{"compound": "isolated P adatom on single-layer MoS2", "method": "r2SCAN+rVV10", "nearest-neighbor S distance at the saddle point of the minimum-barrier hop [Å]": 2.17, "elevation above the unadsorbed surface's outermost atom at the activated state of the easiest hop [Å]": 1.66, "Bader charge at the saddle point of the lowest-barrier hop [e]": 0.38, "magnitude of the adatom's Hirshfeld spin moment at the transition state of the lowest-barrier hop [μB]": 0.23}